Within optB86b-vdW, NaLiO2 (P63/mmc) (remark: doubtful) is found to have a hole mass (harmonic mean over directions) of 2.291 m_e.

Within PBEsol, GaSc4N5 (I4/m) is found to have a hole mass (harmonic mean over directions) of 0.384 m_e, a shear modulus (Hill average) of 141.3 GPa, a Young's modulus (Hill average) of 346.7 GPa, an elastic constant C11 of 381.0 GPa and an elastic constant C12 of 132.7 GPa.

Within PBE+D3(BJ), InAl3N4 (Cm) (+0.5% uniaxial strain along [001]) (remark: doubtful) is found to have a hole mass (harmonic mean over directions) of 0.802 m_e.

Within WC, CaCdAsI (Pmm2) (fixed CaMgAsI cell) (remark: doubtful) is found to have a hole mass (harmonic mean over directions) of 1.671 m_e.

Within PBE, wittichenite Cu3BiS3 (biaxially strained by -3.6% in the (100) plane, cell otherwise fixed) is found to have a hole mass (harmonic mean over directions) of 0.722 m_e, an energy relative to the unstrained cell of 14.76 meV/atom and a mean in-plane stress, positive in tension of -3.387 GPa.

Ge4Se3S (Cmc21) was studied in rev-vdW-DF2, where its hole mass (harmonic mean over directions) equals 0.367 m_e and its energy relative to the Pm order equals -0.516 meV/atom.

HfWO5 (Pmn21) (-1% equibiaxial strain in (010)) was studied in PBE (remark: doubtful), where its hole mass (harmonic mean over directions) equals 2.317 m_e.

Ba2SrTi3O9 (Cmmm) (pressurized to 10 GPa) was studied in GLLB-SC (remark: doubtful), where its hole mass (harmonic mean over directions) equals 1.820 m_e.

Within r2SCAN, LuScSi2S7 (C2) (pressurized to 8 GPa) is found to have a hole mass (harmonic mean over directions) of 0.561 m_e.

Within PBE, K2PbO3 (Cmcm) (remark: doubtful) is found to have a hole mass (harmonic mean over directions) of 2.148 m_e.

pyrochlore Bi2Sn2O7 was studied in r2SCAN, where its hole mass (harmonic mean over directions) equals 3.287 m_e.

Within PBEsol, TaVO5 (P21/m) (+2.25% shear deformation between [100] and [010]) is found to have a hole mass (harmonic mean over directions) of 2.536 m_e, an energy relative to the unstrained cell of 0.945 meV/atom and a shear stress of 1.099 GPa.